Simulation summary

Compound; Space group; System; Functional; Remark; Result
MnPdPt2Ni2; P2/m; on the lattice of MnFePt2Ni2; r2SCAN; -; net magnetic moment 0.00 μB per atom
NaScAg₂Cl₆; R3; external pressure of 6 GPa; HLE17; -; calculated smallest direct gap 3.102 eV
Ca₃SeTe₂; P3̄m1; -; LDA; -; bulk modulus 48 GPa
Ag₃SeH; Pm3̄m; -; LDA; -; lowest optical phonon at the zone centre (negative if imaginary) -93.92 cm⁻¹
Y2ZnIn; Fm-3m; -; HSE12; -; "density of states within about 0.2 eV of the Fermi level 0.459 states/eV per atom; mean Fermi velocity 5.186 10⁵ m/s"
InAlTeSe2; Cm; -; PET-OMat-S+D3(BJ) (machine-learned potential); without LO-TO splitting; highest zone-center phonon frequency 385 cm⁻¹
AuLi₈; I4/mmm; -; PET-MAD-S 1.6 (machine-learned potential); -; volume 18.0 Å³ per atom
ZrPd₈; I4/mmm; -; OFR2; -; density of states within about 0.2 eV of the Fermi level 0.952 states/eV per atom
BaCuZn₂; Cmcm; ε_[100] = +0.75%, uniaxial; r2SCAN; -; volume 22.8 Å³ per atom
CdZn6Se7; R3m; -; HSE06; -; elastic Debye temperature 259.7 K
PuIr₂Si₂; P4/nmm; ε_[110] = +0.75%, uniaxial; MACE-MPA-0 (machine-learned potential); not the ground state; "energy relative to the unstrained cell 0.313 meV/atom; uniaxial stress, positive in tension 0.773 GPa"
K₂InScI₆; R3; -; PET-OMAD-S (machine-learned potential); -; "shear modulus (Hill average) 2.56 GPa; Young's modulus (Hill average) 7.23 GPa; elastic constant C11 20.60 GPa; elastic constant C12 13.84 GPa; elastic constant C13 10.42 GPa; elastic constant C33 14.54 GPa"